We ran DFT-PBEsol on Ge4 Pt3 Si1 in Pm and found that its bulk modulus K is 130 GPa. When In2 N1 P1 in P3m1 (P3m1-type order, 50% pairs of dissimilar atoms) is calculated with RPA@r²SCAN, the energy relative to the P3m1 ordering with 25% unlike pairs is 19.68 meV/atom.